Computed values

[optB88-vdW//r2SCAN+rVV10] W(110)-(2×1)-O (0.5 ML, threefold hollow sites), reaction Hf(NMe2)4 → Hf(NMe2)3* + NMe2* (Hf(NMe2)4 = tetrakis(dimethylamido)hafnium) at a full inhibitor layer of butanethiol (bound by BuSH → C4H9S* + ½ H2; 5.3 per nm²), 1.70 nm² periodic slab model (remark: not checked against measurements; from a constrained structure, not a true saddle): transition-state energy relative to the separated reactants = 5.38 eV, ΔE‡ (from the adsorbed state) = 6.21 eV
[optB88-vdW//r2SCAN+rVV10] pristine (100) surface of TiN, reaction MoCl5 → MoCl4* + Cl* at a full inhibitor layer of ethanethiol (bound by EtSH → C2H5S* + ½ H2; 5.0 per nm²), less one molecule per cell,, 1.78 nm² periodic slab model (remark: not checked against measurements; from a constrained structure, not a true saddle): transition-state energy relative to the separated reactants = -2.63 eV, ΔE‡ (from the adsorbed state) = 0.69 eV, TS energy on the inhibited surface relative to that on the uninhibited surface, each at its best site = 2.44 eV
[r2SCAN+rVV10] non-crystalline SiO2 with 4.1 surface OH groups per square nanometer, reaction [C6H5O3P]H* + HfCl4 → [C6H5O3P]HfCl3* + HCl at a full inhibitor layer of phenylphosphonic acid (bound by PhPO3H2 + OH* → PC6H6O3* + H2O; 3.4 per nm²), less one molecule per cell,, 1.45 nm² periodic slab model (remark: not checked against measurements; from a constrained structure, not a true saddle; one patch of a glass that a learned potential made; the constraint may raise the top; the products lie above the transition state; the slab has a lower form): transition-state energy relative to the separated reactants = -1.56 eV
[rev-vdW-DF2//r2SCAN+rVV10] aminated m-HfO2(001) slab carrying bridge-bonded NH2 (3.8 nm⁻²) and bridge-bonded OH (3.8 nm⁻²), reaction O-H* + Ru(tmm)(CO)3 → O-Ru(CO)3(tmm·H)* (Ru(tmm)(CO)3 = tricarbonyl(trimethylenemethane)ruthenium), 1.06 nm² periodic slab model (remark: r2SCAN+rVV10 missed its lab check on barriers; a lower path may exist; crowded by its periodic images; the slab has a lower form): transition-state energy relative to the separated reactants = 2.06 eV